Simulation summary

r2SCAN+rVV10 gives IrCoCa<sub>2</sub> (space group R3m) an exfoliation energy of 46.8 meV/Å², a per-atom exfoliation energy of 167 meV per atom, a Fermi-level DOS of the isolated layer of 0.53 per eV per atom, a work function W of the 2D sheet of 2.91 eV and a single-layer total magnetization of 2.25 μB per formula unit.
r2SCAN+U+rVV10 predicts that MoF4 (space group P1) has an exfoliation energy of 16.5 meV/Å², a per-atom exfoliation energy of 42 meV per atom, a ΔV<sub>vac</sub> across the monolayer of 0.95 eV, a layer thickness between outermost atomic planes of 2.64 Å and a repeat distance per layer in the bulk of 4.80 Å.
r2SCAN+rVV10 predicts that HfNCl (space group R-3m) has an exfoliation energy of 15.8 meV/Å², a per-atom exfoliation energy of 29 meV per atom and an IE (monolayer) of 6.96 eV.
r2SCAN+rVV10 predicts that ZrSeS (space group Pmn2<sub>1</sub>) has an exfoliation energy of 16.9 meV/Å², a per-atom exfoliation energy of 68 meV per atom, an IE (monolayer) of 6.27 eV and a monolayer electron affinity of 5.21 eV.
r2SCAN+rVV10 predicts that WNb<sub>2</sub>SeS<sub>5</sub> (space group Cm) has an exfoliation energy of 23.9 meV/Å², a per-atom exfoliation energy of 75 meV per atom, an E<sub>exf</sub> (lower-energy stacking) of 24.1 meV/Å², a Fermi-level DOS of the isolated layer of 0.58 per eV per atom and a ΔV<sub>vac</sub> across the monolayer of 0.13 eV.
r2SCAN+rVV10 predicts that SiSb<sub>2</sub> (space group Pbam) has an exfoliation energy of 21.7 meV/Å², a per-atom exfoliation energy of 80 meV per atom and an IE (monolayer) of 5.01 eV.
r2SCAN+rVV10 predicts that BiYCl<sub>6</sub> (space group C2) has an exfoliation energy of 9.6 meV/Å², a per-atom exfoliation energy of 49 meV per atom and an IE (monolayer) of 8.08 eV.
r2SCAN+rVV10 gives BS (space group R3m) an exfoliation energy of 17.7 meV/Å², a per-atom exfoliation energy of 35 meV per atom, an IE (monolayer) of 6.25 eV and a monolayer electron affinity of 3.12 eV.
r2SCAN+U+rVV10 predicts that CoNi<sub>2</sub>Br<sub>6</sub> (space group C2/m) has an exfoliation energy of 14.2 meV/Å², a per-atom exfoliation energy of 56 meV per atom, an IE (monolayer) of 6.99 eV and a monolayer electron affinity of 4.49 eV.
r2SCAN+rVV10 gives Zn<sub>2</sub>P<sub>2</sub>S<sub>6</sub> (space group R-3) an exfoliation energy of 16.8 meV/Å², a per-atom exfoliation energy of 52 meV per atom, an IE (monolayer) of 6.34 eV and a monolayer electron affinity of 3.63 eV.
r2SCAN+U+rVV10 predicts that Bi2NiF8 (space group C2/m) has an exfoliation energy of 23.4 meV/Å², a per-atom exfoliation energy of 74 meV per atom and an IE (monolayer) of 8.62 eV.
r2SCAN+rVV10 predicts that ZrTaSe4 (space group P2/m) has an exfoliation energy of 21.9 meV/Å², a per-atom exfoliation energy of 83 meV per atom, a Fermi-level DOS of the isolated layer of 0.35 per eV per atom, a work function W of the 2D sheet of 5.01 eV and a layer thickness between outermost atomic planes of 3.24 Å.
r2SCAN+rVV10 gives Bi<sub>2</sub>SrO<sub>4</sub> (space group R-3m) an exfoliation energy of 18.3 meV/Å², a per-atom exfoliation energy of 36 meV per atom and an E<sub>exf</sub> (lower-energy stacking) of 19.7 meV/Å².
r2SCAN+rVV10 predicts that Ge<sub>2</sub>IBr<sub>3</sub> (space group C2/m) has an exfoliation energy of 11.4 meV/Å², a per-atom exfoliation energy of 55 meV per atom and an E<sub>exf</sub> (lower-energy stacking) of 11.8 meV/Å².
r2SCAN+rVV10 predicts that AsPoBr (space group P3m1) has an exfoliation energy of 29.8 meV/Å², a per-atom exfoliation energy of 140 meV per atom, an exfoliation energy of the unrelaxed monolayer of 37.4 meV/Å² and a ΔV<sub>vac</sub> across the monolayer of 1.76 eV.
r2SCAN+rVV10 predicts that LiInI<sub>4</sub>O<sub>12</sub> (space group P-1) has an exfoliation energy of 38.1 meV/Å², a per-atom exfoliation energy of 66 meV per atom and an IE (monolayer) of 7.24 eV.
r2SCAN+rVV10 gives IrTaTe<sub>4</sub> (space group Pmn2<sub>1</sub>) an exfoliation energy of 22.8 meV/Å², a per-atom exfoliation energy of 91 meV per atom, a work function W of the 2D sheet of 4.53 eV, a layer thickness between outermost atomic planes of 3.99 Å and a repeat distance per layer in the bulk of 6.73 Å.
r2SCAN+rVV10 predicts that MoTeSe (space group P-3m1) has an exfoliation energy of 23.2 meV/Å², a per-atom exfoliation energy of 78 meV per atom, a ΔV<sub>vac</sub> across the monolayer of 0.79 eV, a layer thickness between outermost atomic planes of 3.45 Å and a layer strain upon isolation from the bulk of 0.0 %.
r2SCAN+rVV10 predicts that TiPtS<sub>4</sub> (space group C2/m) has an exfoliation energy of 20.2 meV/Å², a per-atom exfoliation energy of 69 meV per atom and an E<sub>exf</sub> (lower-energy stacking) of 20.7 meV/Å².
r2SCAN+rVV10 gives In<sub>2</sub>Zn<sub>2</sub>S<sub>5</sub> (space group R3m) an exfoliation energy of 53.0 meV/Å², a per-atom exfoliation energy of 76 meV per atom, an E<sub>exf</sub> (lower-energy stacking) of 55.3 meV/Å², a Fermi-level DOS of the isolated layer of 0.13 per eV per atom and an energy overlap between the valence and conduction bands of a single layer of 0.26 eV.
r2SCAN+rVV10 gives Sr2CuSi (space group R3m) an exfoliation energy of 53.1 meV/Å², a per-atom exfoliation energy of 204 meV per atom, a Fermi-level DOS of the isolated layer of 1.07 per eV per atom, a work function W of the 2D sheet of 3.04 eV and a single-layer total magnetization of 0.68 μB per formula unit.
r2SCAN+rVV10 predicts that Zr<sub>2</sub>NiSe<sub>6</sub> (space group C2/m) has an exfoliation energy of 19.1 meV/Å², a per-atom exfoliation energy of 68 meV per atom, a Fermi-level DOS of the isolated layer of 0.41 per eV per atom, a work function W of the 2D sheet of 5.74 eV and a layer thickness between outermost atomic planes of 3.88 Å.
r2SCAN+rVV10 predicts that Mo<sub>2</sub>Te<sub>3</sub>Se (space group Pm) has an exfoliation energy of 19.7 meV/Å², a per-atom exfoliation energy of 71 meV per atom, an E<sub>exf</sub> (lower-energy stacking) of 20.7 meV/Å², a Fermi-level DOS of the isolated layer of 0.21 per eV per atom and an energy overlap between the valence and conduction bands of a single layer of 0.23 eV.
r2SCAN+rVV10 predicts that PdAs<sub>2</sub>F<sub>12</sub> (space group P-1) has an exfoliation energy of 14.9 meV/Å², a per-atom exfoliation energy of 23 meV per atom, an IE (monolayer) of 10.00 eV and a monolayer electron affinity of 7.52 eV.
r2SCAN+U+rVV10 predicts that Cr<sub>2</sub>CaF<sub>12</sub> (space group P-1) has an exfoliation energy of 14.7 meV/Å², a per-atom exfoliation energy of 23 meV per atom, an IE (monolayer) of 9.40 eV and a monolayer electron affinity of 8.43 eV.
r2SCAN+U+rVV10 gives Ni(H2PO4)2·2H2O (space group P21/c) an exfoliation energy of 32.0 meV/Å², a per-atom exfoliation energy of 64 meV per atom, an exfoliation energy of the unrelaxed monolayer of 65.0 meV/Å² and an IE (monolayer) of 6.63 eV.
r2SCAN+rVV10 gives Ge<sub>2</sub>O<sub>7</sub>S (space group Pmn2<sub>1</sub>) an exfoliation energy of 12.6 meV/Å², a per-atom exfoliation energy of 31 meV per atom, an IE (monolayer) of 9.30 eV, a monolayer electron affinity of 5.01 eV and a layer thickness between outermost atomic planes of 7.57 Å.
r2SCAN+rVV10 predicts that Tl<sub>3</sub>Br<sub>7</sub>F (space group Cm) has an exfoliation energy of 11.1 meV/Å², a per-atom exfoliation energy of 55 meV per atom, an E<sub>exf</sub> (lower-energy stacking) of 11.5 meV/Å², a Fermi-level DOS of the isolated layer of 0.26 per eV per atom and a ΔV<sub>vac</sub> across the monolayer of 0.10 eV.
r2SCAN+rVV10 predicts that Ag2CdP2S6 (space group C2/c) has an exfoliation energy of 19.6 meV/Å², a per-atom exfoliation energy of 63 meV per atom, an IE (monolayer) of 6.34 eV, a monolayer electron affinity of 3.85 eV and a layer thickness between outermost atomic planes of 3.53 Å.
r2SCAN+rVV10 gives MnTe<sub>2</sub> (space group P-3m1) an exfoliation energy of 24.6 meV/Å², a per-atom exfoliation energy of 109 meV per atom, a Fermi-level DOS of the isolated layer of 0.39 per eV per atom, a work function W of the 2D sheet of 4.86 eV and a single-layer total magnetization of 3.08 μB per formula unit.
r2SCAN+rVV10 gives orthorhombic RuCl2F (space group Immm, no. 71) an exfoliation energy of 15.9 meV/Å², a per-atom exfoliation energy of 55 meV per atom, a Fermi-level DOS of the isolated layer of 0.48 per eV per atom and a work function W of the 2D sheet of 5.85 eV.
r2SCAN+rVV10 gives Ta<sub>6</sub>TeSe<sub>2</sub> (space group C2/m) an exfoliation energy of 29.5 meV/Å², a per-atom exfoliation energy of 57 meV per atom, a Fermi-level DOS of the isolated layer of 0.62 per eV per atom, a work function W of the 2D sheet of 3.77 eV and a layer thickness between outermost atomic planes of 7.94 Å.